{"compound": "Co(cyclo[CCHCHCHCH]) adsorbed on Co(0001)", "method": "rev-vdW-DF2", "nearest-neighbour distance from adsorbate Co to surface Co [Å]": 2.24, "nearest surface Co distance from adsorbate C [Å]": 2.00, "Co–C bond distance in the adsorbate [Å]": 1.90, "longest C-C bond length in the adsorbate [Å]": 1.47}